With DFT (PBEsol), we obtain for the lithium manganese bromide LiMnBr$_4$ in I$\bar{4}$ an effective mass of electrons of 1.60 m₀. With r2SCAN meta-GGA, we obtain for the calcium zinc oxide CaZn$_3$O$_4$ in R3m an effective mass of electrons of 0.25 m₀. With rVV10, we obtain for AuO$_3$Se in P$\bar{1}$ (remark: doubtful) an effective mass of electrons of 0.77 m₀. Calculations on Ni2SnO4 in Fd-3m with r2SCAN+rVV10 (remark: not the ground state) yield an effective mass of electrons of 0.33 m₀.